First-principles data

crystal & system & functional & remark & electric quadrupole coupling constant C_Q of the O-17 nucleus [MHz] \\
\hline
low-density a-InGaZnO$_{4}$ model with ρ = 5.24 g·cm⁻³ & O atom (bonded to 2 In and 1 Ga at 1.83 to 2.19 Å), quenched sample no. 1, free of defects & HSE06 on r²SCAN geometries & such values missed their lab check; a learned potential made the glass & 5.28 \\